DFT results

At the r2SCAN+rVV10 level, C8H9NS [No. 14] shows a mean electron effective mass of 9.00 electron masses.
At the r²SCAN level, W2B [I4/mcm] shows a states at the Fermi level per eV per atom of its element (W 5d) of 0.72 and a states at the Fermi level per eV per atom of its element (B 2p) of 0.083.
At the r2SCAN+rVV10 level, Sr4N2Te [No. 63] shows an energy above hull of 82 meV/atom, a cohesive energy of 3.90 eV/atom, a density of 4.72 g/cm³ and a formation energy with spin-orbit coupling of -1.060 eV/atom.
At the r²SCAN level, CuTiO3 (copper titanate) [No. 2] shows a hole mass (at 14° from [11−1]) of 1.5 m_e, a hole mass (at 17° from [101]) of 2.2 m_e and a hole mass (at 15° from the normal to the ac plane) of 13 m_e.
According to r²SCAN, TmBe13 [No. 226] has a formation energy of -0.2 eV per atom.
According to r²SCAN, Y2PdZn16 [No. 160] has a volume of 15 Å³ per atom.
At the r²SCAN level, Co2Ga5 [No. 194] shows a volume of 14 Å³ per atom.
According to r2SCAN+rVV10, In2AlAsSe3 [No. 8] has a formation energy of -0.7 eV per atom.